DFT results

Ca2HfZrO6 in I4/m by SevenNet-0 (machine-learned potential) -> formation energy -3.30 eV atom⁻¹
HfMo2N3 in P-3m1 by SCAN (remark: doubtful: it includes the strain energy of another functional's geometry) -> formation energy -0.81 eV atom⁻¹
CGeSi in Imma by RPBE -> formation energy 0.71 eV atom⁻¹
Li₂AuBi in Fm-3m by PET-OMat-S (machine-learned potential) -> formation energy -0.42 eV atom⁻¹
HfTiTaN3 in P3m1 by PET-OMat-S (machine-learned potential) -> formation energy -1.51 eV atom⁻¹
TiNbC in R3m by r2SCAN -> formation energy -0.66 eV atom⁻¹
TiSiO₄ in Imm2 by r2SCAN -> formation energy -3.13 eV atom⁻¹
GaP in R-3m by PBE+D3 -> formation energy -0.32 eV atom⁻¹ [expt.: GaP (sphalerite, F-43m): formation enthalpy -0.529 eV/atom (298 K, dissociation pressure)]
HfNb2N3 in P-3m1 by PBEsol (remark: doubtful: it includes the strain energy of another functional's geometry) -> formation energy -1.64 eV atom⁻¹
tetragonal BaTiO3 in P4mm by PBEsol -> formation energy -3.19 eV atom⁻¹ [expt.: formation enthalpy -1653 kJ/mol (298 K)]
NiCuAl in Pmmm by PBE (remark: doubtful: it includes the strain energy of another functional's geometry) -> formation energy 0.15 eV atom⁻¹
SrO in P6₃/mmc, initial symmetry P63/mmc by MACE-MPA-0 (machine-learned potential) -> formation energy -2.81 eV atom⁻¹ [expt.: SrO (Fm-3m): formation enthalpy -590.4 kJ/mol, or -3.06 eV/atom (298 K)]
AlIn₅PAs₅ in Pm by PBE+D3(BJ) (remark: doubtful: it includes the strain energy of another functional's geometry) -> formation energy -0.19 eV atom⁻¹
Ge3SiO8 in Cc by SevenNet-l3i5 (machine-learned potential) -> formation energy -1.84 eV atom⁻¹
Pb2ZrTiO6 in Cm by PBEsol (remark: doubtful: it includes the strain energy of another functional's geometry) -> formation energy -2.46 eV atom⁻¹
WRe3 in P4/mmm by PET-OMat-S (machine-learned potential) -> formation energy 0.22 eV atom⁻¹